Computed values

CrFeIr (P-6m2) | r2SCAN | absorptive part of the interband relative permittivity at 0.5 eV: 40 | absorptive part of the interband relative permittivity at 0.75 eV: 35 | absorptive part of the interband relative permittivity at 1 eV: 36 | absorptive part of the interband relative permittivity at 1.25 eV: 35 | absorptive part of the interband relative permittivity at 1.5 eV: 35 | absorptive part of the interband relative permittivity at 2 eV: 35
triclinic Ba$_3$(VO)$_2$(PO$_4$)$_4$ (P$\bar{1}$) | r2SCAN | elastic stiffness constant C$_{44}$: 31.7 GPa | elastic stiffness constant C$_{55}$: 34.6 GPa | elastic stiffness constant C$_{66}$: 39.2 GPa | elastic stiffness constant C$_{14}$: -1.9 GPa | elastic stiffness constant C$_{15}$: 2.3 GPa | elastic stiffness constant C$_{16}$: -14.7 GPa
tetragonal VRh$_6$Sn (P4/mmm) | r2SCAN | ħω_p (intraband, unscreened): 4.54 eV | unscreened plasma energy (minimum over polarisation directions): 3.74 eV | lowest plasmon excitation energy: 21.28 eV | localized surface plasmon resonance quality factor −ε$_1$/ε$_2$ at 633 nm: 0.31 | solar absorptance of an opaque sample: 29 % | daylight transmission at 10 nm thickness: 9 %
tetragonal ZrRuGa$_5$ (P4/mmm) | r2SCAN | 4d-projected electron count per Zr site in the occupied bands: 3.3 | barycentre of the filled part of the Zr 4d band referenced to the Fermi energy: -2.83 eV | 4d-projected electron count per Ru site in the occupied bands: 7.6 | barycentre of the filled part of the Ru 4d band referenced to the Fermi energy: -2.68 eV | 4s-projected electron count per Ga site in the occupied bands: 1.0 | barycentre of the filled part of the Ga 4s band referenced to the Fermi energy: -6.99 eV
cubic Sc$_3$CSb (Pm$\bar{3}$m) | r2SCAN | position of the reflectivity dip: 480 nm | R at the reflectance dip: 30 %
monoclinic C$_{12}$H$_{17}$NO$_4$S (P2$_1$) | r2SCAN+rVV10 | distance to the convex hull: 212 meV/atom | cohesive energy (E$_{coh}$): 4.59 eV/atom | mass density: 1.56 g/cm^3
rhombohedral Np$_3$CmO$_8$ (R$\bar{3}$m) | r2SCAN | V/N: 13.3 Å3/atom
orthorhombic Y$_3$RhPt$_2$GaSn$_2$ (Amm2) | r2SCAN | 4d-projected electron count per Y site in the occupied bands: 2.1 | barycentre of the filled part of the Y 4d band referenced to the Fermi energy: -2.69 eV | 4d-projected electron count per Rh site in the occupied bands: 8.4 | barycentre of the filled part of the Rh 4d band referenced to the Fermi energy: -2.48 eV | 5d-projected electron count per Pt site in the occupied bands: 9.0 | barycentre of the filled part of the Pt 5d band referenced to the Fermi energy: -3.51 eV
orthorhombic Tb$_2$Ni$_3$B$_6$ (Cmmm) | r2SCAN | average Bader volume of Tb: 13.9 Å3 | average Bader volume of Ni: 11.4 Å3 | average Bader volume of B: 9.0 Å3
monoclinic Cs$_2$K(CO$_3$)$_2$ (C2/m) | r2SCAN | total magnetic moment per atom: 0.09 μB per atom
rhombohedral Mn$_3$GeCl$_8$ (R$\bar{3}$m) | r2SCAN+U+rVV10 shifted to the HSE06 gap | ordinary-ray index of refraction at a wavelength of 589 nm: 2.01 | refractive index n in the crystallographic c direction at λ = 589 nm: 1.92
monoclinic BaYFe$_4$O$_7$ (P2$_1$) | r2SCAN+U | spontaneous magnetization: 0.064 T
tetragonal CaHfTaIr$_2$ (I$\bar{4}$m2) | r2SCAN | E$_{form}$: -0.72 eV/atom
monoclinic Y$_6$C$_2$NSe$_3$ (C2/m) | r2SCAN | width of the hyperbolic region: 0.10 eV | average imaginary part of the interband relative permittivity (800–2500 nm): 0.16
tetragonal Hf$_4$Ni$_4$Si$_7$ (I4/mmm) | r2SCAN | bulk modulus K: 183 GPa
Ce2Zr2O7 (Fd-3m) | r2SCAN+U | average Bader volume of Ce: 17.6 Å3 | average Bader volume of Zr: 10.1 Å3 | average Bader volume of O: 14.3 Å3